We ran r2SCAN meta-GGA on oxygen vacancy in amorphous In–Ga–Zn–O (In:Ga:Zn = 5:1:3) (168-atom sample no. 2) (remark: a learned potential made the glass; not checked against measurements; corrected for the glass's own relaxation) and found that its long-range diffusion barrier relative to the most stable site, q = +2 is 1.35 eV.